First-principles data

| Crystal | Symmetry | Case | Method | Remark | Seebeck coefficient S at T = 600 K and doping concentration 1e+18 cm⁻³ [μV K⁻¹] | Seebeck coefficient S at T = 600 K and doping concentration 1e+19 cm⁻³ [μV K⁻¹] | Seebeck coefficient S at T = 600 K and doping concentration 1e+20 cm⁻³ [μV K⁻¹] | Seebeck coefficient S at T = 600 K and doping concentration 1e+21 cm⁻³ [μV K⁻¹] |
|---|---|---|---|---|---|---|---|---|
| BiAuOS | C2/m | holes | HSE06 + SOC | - | 66 | 132 | 148 | 49 |
| Mg1 O6 Sn1 Te1 | P321, no. 150 | holes | HSE06 + SOC | The holes are so heavy that they may hop rather than move in bands, which the calculation assumes | 857 | 659 | 460 | 261 |
| F1 H3 K1 O4 P1 | P21/c, no. 14 | holes | r2SCAN + SOC | The holes are so heavy that they may hop rather than move in bands, which the calculation assumes | 781 | 583 | 384 | 185 |
| B2 Ba2 Ca1 O6 | C2/m, no. 12 | free carriers (electrons) | HSE06 + SOC | - | -556 | -359 | -174 | -52 |
| trirutile lithium hexafluorogermanate | - | free carriers (electrons) | HSE06 + SOC | - | -556 | -359 | -173 | -47 |
| Cd1 Mg2 Se3 | Cc, no. 9 | holes | r2SCAN + SOC | - | 679 | 481 | 287 | 117 |
| I1 O5 Rb3 | Cmcm, no. 63 | holes | HSE06 + SOC | The holes are so heavy that they may hop rather than move in bands, which the calculation assumes | 818 | 620 | 422 | 223 |
| β-MoGe2 | I4/mmm | electrons | HSE06 + SOC | - | -4 | -4 | -8 | -51 |